[r²SCAN] In4NP2As [Pmm2], C substituting for N, 1 in 4: unit-cell edge length a = 3.983 Å, lattice parameter b = 8.190 Å, unit-cell parameter c = 5.746 Å, average distance from the impurity site to the 4 nearest atoms = 2.220 Å, volume change per atom = 0.209 %